Simulation summary

We ran HSE06+D3 on H₃Se₂ in P1 (at 2 GPa) (remark: doubtful) and found that its direction-averaged hole mass mh (harmonic mean) is 1.012 m_0.
When rocksaline MgWN₂ is calculated with r2SCAN+SOC, the direction-averaged hole mass mh (harmonic mean) is 0.378 m_0.
When Na2LiSbS4 in I-4 is calculated with TASK, the direction-averaged hole mass mh (harmonic mean) is 1.423 m_0.
When K2CdSiTe4 in Fmm2 (+2.25% biaxial strain in the (010) plane) is calculated with DFT (PBEsol), the direction-averaged hole mass mh (harmonic mean) is 0.596 m_0, the total energy per atom referenced to zero strain is 4.271 meV atom⁻¹ and the mean biaxial stress (tension positive) is 0.925 GPa.